Simulation summary

We ran r2SCAN+rVV10 on Ba2TaO4 (space group I4/mmm) (-0.8% uniaxial strain along [001]) and found that its calculated Eg is 0.00 eV.
When rhombohedral K₂MnGeF₆ (space group R-3) (parallel spins) is calculated with DFT (PBEsol), the max. atomic spin moment ms is 4.504 μB.
When trigonal BaTiRuO₆ (space group P312) is calculated with optPBE-vdW, the density of states within about 0.4 eV of the Fermi energy is 0.390 states/eV per atom, the spin polarization P close to the Fermi level is 67.97 % and the max. atomic spin moment ms is 1.296 μB.
We ran vdW-DF2 on orthorhombic Cu₂ZnSiTe₄ (space group Aem2) and found that its density of states within about 0.4 eV of the Fermi energy is 0.208 states/eV per atom.